First-principles data

* triclinic NbW3Al2N6 (P1), neutral N vacancy (site 4 of 4), calculated in a cell of 36 atoms: r2SCAN mean outward NN displacement Δr around the defect 0.069 Å, maximum host-atom displacement 0.320 Å